r2SCAN+rVV10 gives the reaction AsH3(g) → AsH2* + H* (dissociative adsorption; AsH2 goes to the Ge atom and H to the P atom) at the two atoms of one dimer (bare Ge and bare P) on clean Ge(001) 2×1 (2.56 nm² cell) a length of the new As-Ge bond in the product of 2.45 Å and a length of the new H-P bond in the product of 1.42 Å.